First-principles data

Within transition-state theory on HSE06-D3(BJ)//r²SCAN+rVV10, the etch step (*Si)GeHF2 + HF(g) + H2O(g) → *SiH + GeHF3(g) + H2O(g) (HF breaking the last Ge-Si back bond, with H2O as the proton's relay) on slab of Si(111) whose top-layer atoms are each capped with one H (1.15 nm² surface cell) (remark: r2SCAN+rVV10 missed its lab check on barriers) is found to have a log base 10 of the per-second reaction rate constant of the adsorbed species at 25 °C of -20.0, a log base 10 of the per-second reaction rate constant of the adsorbed species at 250 °C of -6.7 and a log base 10 of the per-second reaction rate constant of the adsorbed species at 600 °C of 0.4.

The reaction O-Hf(NEt2)3* + H2O + H2O → O-Hf(NEt2)2(OH)* + HNEt2 + H2O (co-reactant's ligand exchange; following O-H* + Hf(NEt2)4 → O-Hf(NEt2)3* + HNEt2; the grafted Hf is bonded to one O and one OH of the surface) on OH-terminated α-cristobalite SiO2(101), 4.9 single SiOH/nm² (1.63 nm² surface cell) was studied in transition-state theory on ωB97M-V//r²SCAN+rVV10 (remark: r2SCAN+rVV10 missed its lab check on barriers; a barrierless path may exist; a higher saddle may lie on the way; a lower path may exist), where its log10[k(100 °C)/s⁻¹], starting from the adsorbed state equals 5.4, its log10[k(200 °C)/s⁻¹], starting from the adsorbed state equals 6.7, its log10[k(300 °C)/s⁻¹], starting from the adsorbed state equals 7.5 and its log10[k(400 °C)/s⁻¹], starting from the adsorbed state equals 8.1.

The reaction C(CH3)3* → H* + CH2C(CH3)2(g) (β-hydride elimination; the group's β H atom goes to a surface Ge atom that is two bonds from its site) at the two atoms of one dimer (Ge-C(CH3)3 and Ge-H) on otherwise clean Si(001)-(2×1) with a Ge top layer (2.36 nm² surface cell) was studied in transition-state theory on HSE06-D3(BJ)//r²SCAN+rVV10 (remark: not checked against measurements; a spin crossing wasn't calculated; a state with two lone dangling bonds may have a lower, spin-polarized form), where its log10[k(400 °C)/s⁻¹] equals -1.1, its log10[k(600 °C)/s⁻¹] equals 2.2, its log10[k(800 °C)/s⁻¹] equals 4.3 and its log10[k(1000 °C)/s⁻¹] equals 5.8.